Task: estimate the HSE06 hybrid DFT result for F on O's site next to Ga on Zr's site in monoclinic ZrO2 (P21/c) (in its lowest form at each charge) (remark: it may have changed its form; not checked against measurements).
Answer: CTL (0/-2) referenced to the valence band edge, -2% in-plane biaxial strain on (001) 5.302 eV